Calculated properties

r2SCAN meta-GGA predicts that Mo3Ir in Pm-3n (on the lattice of Nb3Ir) (remark: without LO-TO splitting) has a maximum zone-center phonon frequency (no LO-TO splitting) of 176 1/cm.